formula & space group & system & functional & E_ads(Cl) from BEEF-vdW [eV] \\
\hline
monoclinic AgMg8Cd7Te16 & Pm & (1 0 0) facet, slab: large & BEEF-vdW, on RPBE's structures & -0.73 \\